Simulation summary

| Formula | System | Method | Remark | E_saddle w.r.t. isolated dangling bond (q = 0) + H2(g) + hole at the Al0.25Ga0.75N VB edge [eV] |
|---|---|---|---|---|
| (Ga2Al)≡N• dangling bond near the Si3N4/polar Al0.25Ga0.75N interfaces | 0.8 Å into the Al0.25Ga0.75N from interface 2, the N face, (000-1), of Al0.25Ga0.75N against Si3N4, total charge +1, reaction: N-H + H on an anion → bare N + H2 | r2SCAN meta-GGA | one path at one site in one model; an end point may not be fully relaxed; more than one step, with one saddle converged; a lower spin state wasn't relaxed; not checked against measurements | 0.00 |